- a-InGaZnO$_{4}$ model prepared by cooling at 3 K/ps, O atom (bonded to 1 In and 2 Ga; 3.81 Å from the defect) at interstitial H (charge -1; as a hydroxyl; nearest metals Ga at 2.4 Å, In at 2.7 Å, Ga at 2.7 Å, In at 2.9 Å and Ga at 3.2 Å): LAK on r2SCAN geometries (remark: such values missed their lab check; a learned potential made the glass; it may ionize in a larger cell; metals trap two of the electrons, and in HSE06 such forms are almost never as stable as charge +1) ¹⁷O QCC (C_Q) 5.14 MHz